SiH₂I₂ adsorbed on a PtSi(011) slab (axes b < a < c), Si-terminated and precovered with 6.3 I per nm², 1.58 nm² of surface per periodic cell | optB88-vdW//rev-vdW-DF2 (remark: the same calculation in rev-vdW-DF2 missed its lab check on clean surfaces; the surface itself rearranges; it binds differently on the clean surface) | ΔE_ads relative to the clean surface (positive = weaker adsorption) 0.15 eV